Calculations on BiGaF6 (space group R-3) with DFT-r2SCAN yield a calculated energy gap of 5.48 eV.